Task: estimate the PET-OMat-S (machine-learned potential) result for Mg2InHf3Ir6 (Immm).
Answer: lowest optical phonon at the zone centre (negative if imaginary) 86.48 cm⁻¹

Task: estimate the GGA-PBEsol result for TaNi2P2 (P-3m1).
Answer: lowest optical phonon at the zone centre (negative if imaginary) 145.5 cm⁻¹, resistivity from phonons at 300 K (in the basal plane) 24.78 μΩ cm, resistivity from phonons at 300 K (along c) 18.36 μΩ cm, electron-phonon coupling constant λ 0.454 and electrons' mean free path at 300 K 4.845 nm

Q: What does GGA-PBEsol give for Ca2N2S (C2/c) (-0.8% uniaxial strain along [010])?
A: The lowest optical phonon at the zone centre (negative if imaginary) is 93.07 cm⁻¹.

Task: estimate the PET-MAD-S 1.6 (machine-learned potential) result for Cu2Al3 (P-3m1) (+1% uniaxial strain along [11-20]).
Answer: lowest optical phonon at the zone centre (negative if imaginary) 121.2 cm⁻¹

Task: estimate the rVV10 result for Mo2SSe2Te (P3m1).
Answer: lowest optical phonon at the zone centre (negative if imaginary) 22.56 cm⁻¹

Q: What does PET-OMAD-S (machine-learned potential) give for ZnScAlSe3Te (P1)?
A: The lowest optical phonon at the zone centre (negative if imaginary) is 55.58 cm⁻¹.

Q: What does r²SCAN give for Sc4AsSb2Bi (P2/m) (-2.4% biaxial strain in the (001) plane)?
A: The lowest optical phonon at the zone centre (negative if imaginary) is 71.81 cm⁻¹.

Task: estimate the SevenNet-0+D3(BJ) (machine-learned potential) result for SrPbSn2O6 (Imm2).
Answer: lowest optical phonon at the zone centre (negative if imaginary) 54.87 cm⁻¹

Task: estimate the r²SCAN result for SrSc2O4 (Ama2) (+0.5% biaxial strain in the (010) plane).
Answer: lowest optical phonon at the zone centre (negative if imaginary) -50.40 cm⁻¹, mean electronic relative permittivity 3.256 and long-wavelength refractive index (mean over directions) 1.805

Task: estimate the SevenNet-0 (machine-learned potential) result for Ba2MgSe2I2 (I4/mmm).
Answer: lowest optical phonon at the zone centre (negative if imaginary) 34.26 cm⁻¹

Q: What does PET-OMAD-S (machine-learned potential) give for TaNb4Mo (Cmmm) (+2% uniaxial strain along [100])?
A: The lowest optical phonon at the zone centre (negative if imaginary) is 107.7 cm⁻¹.

Task: estimate the r2SCAN+D3(BJ) result for LiYCl4 (C2/m).
Answer: lowest optical phonon at the zone centre (negative if imaginary) 71.09 cm⁻¹

Task: estimate the GGA-PBEsol result for Cs2AcLaSe4 (P2/m).
Answer: lowest optical phonon at the zone centre (negative if imaginary) 42.13 cm⁻¹, mean electronic relative permittivity 5.272 and long-wavelength refractive index (mean over directions) 2.296

Task: estimate the GGA-PBEsol result for MnP-type PtSi (-1.5% biaxial strain in the (100) plane).
Answer: lowest optical phonon at the zone centre (negative if imaginary) 15.05 cm⁻¹

Task: estimate the HSE result for Mo2TiSi3 (Amm2).
Answer: lowest optical phonon at the zone centre (negative if imaginary) 120.8 cm⁻¹

Task: estimate the PET-OMat-S (machine-learned potential) result for FeAl (Cmcm).
Answer: lowest optical phonon at the zone centre (negative if imaginary) 86.82 cm⁻¹